First-principles data

According to TASK, oxygen vacancy near the a-Al$_2$O$_3$/a-In$_3$GaZn$_2$O$_8$ interface (3.2 Å into the amorphous Al2O3 from interface 1, at a site bonded to 3 Al) (remark: one site in one model; one charge is only metastable; not converged with the cell's size; a lower structure may be missing; the same calculation in HSE06 missed its lab check) has a Fermi level above the amorphous In$_3$GaZn$_2$O$_8$ VBM at which charge states +2 and +1 have equal formation energy of 3.61 eV and a Fermi level above the amorphous In$_3$GaZn$_2$O$_8$ VBM at which charge states +2 and 0 have equal formation energy of 2.88 eV.